Calculated properties

crystal & symmetry & system & theory & remark & result \\
\hline
YAgSi(001) slab & Pnma & d$_{slab}$ = 11.9 Å & WC & - & near-Fermi-level density of states (DOS, window half-width ≈ 0.2 eV) 0.363 states/eV per atom \\
Sn & - & thin film exposing the (110) face, roughly 8 Å in thickness, outermost Sn sites occupied by Si & BLYP & doubtful & near-Fermi-level density of states (DOS, window half-width ≈ 0.2 eV) 0.502 states/eV per atom \\
In$_4$GaTe$_5$(010) slab & Immm & d$_{slab}$ = 12.3 Å & r2SCAN+SOC & doubtful & near-Fermi-level density of states (DOS, window half-width ≈ 0.2 eV) 0.310 states/eV per atom \\
RhCoPt$_2$ & R-3m & - & r2SCAN & - & near-Fermi-level density of states (DOS, window half-width ≈ 0.2 eV) 1.130 states/eV per atom; mean Fermi speed 3.795 10⁵ m/s; electron spin polarization in an energy window around E$_F$ -24.09 %; highest spin moment of any atom 2.156 μB \\
MgSc$_2$Pd$_3$(101) slab & P4/mmm & d$_{slab}$ = 9.3 Å & r2SCAN+rVV10 & - & near-Fermi-level density of states (DOS, window half-width ≈ 0.2 eV) 0.513 states/eV per atom \\
PtSi$_2$(100) slab & Pnnm & d$_{slab}$ = 11.3 Å & PBEsol & - & near-Fermi-level density of states (DOS, window half-width ≈ 0.2 eV) 0.527 states/eV per atom \\
ZrV$_2$Ru$_3$(110) slab & P4/mmm & d$_{slab}$ = 4.2 Å & PBEsol & - & near-Fermi-level density of states (DOS, window half-width ≈ 0.2 eV) 0.844 states/eV per atom \\
SmB2C2 & P4/mbm & - & PBEsol+SOC & - & near-Fermi-level density of states (DOS, window half-width ≈ 0.2 eV) 1.465 states/eV per atom; highest spin moment of any atom 5.269 μB; largest magnitude of the atomic orbital moment μ$_L$ 1.669 μB \\
SrAu$_2$Ga$_2$Sn(11-20) slab & P-3m1 & d$_{slab}$ = 4.5 Å & HSE06 & - & near-Fermi-level density of states (DOS, window half-width ≈ 0.2 eV) 0.418 states/eV per atom \\
Sr$_2$Pt$_2$Al$_3$(100) slab & C2/m & d$_{slab}$ = 4.9 Å & PBEsol & doubtful & near-Fermi-level density of states (DOS, window half-width ≈ 0.2 eV) 0.574 states/eV per atom \\
Fe$_2$Sb$_3$(10-11) slab & R-3c & d$_{slab}$ = 5.2 Å & HSE06 & - & near-Fermi-level density of states (DOS, window half-width ≈ 0.2 eV) 0.304 states/eV per atom; electron spin polarization in an energy window around E$_F$ 6.08 %; highest spin moment of any atom 3.016 μB \\
Cr$_4$GeC$_2$As & P-6m2 & - & OFR2 & - & near-Fermi-level density of states (DOS, window half-width ≈ 0.2 eV) 0.806 states/eV per atom; electron spin polarization in an energy window around E$_F$ 10.49 %; highest spin moment of any atom 1.236 μB \\